Calculated properties

Calculations on Hg2CdBr6 [C222] with rev-vdW-DF2 yield a mean atomic volume of 33.3 Å^3/atom.

With r²SCAN+rVV10, we obtain for rubidium bromate [R3m] a mean atomic volume of 17.2 Å^3/atom.